La₄Rh₃(321) (I4̄3d) by r2SCAN+rVV10 (remark: perhaps lowered by a distortion) => specific surface energy 1.1 J m-2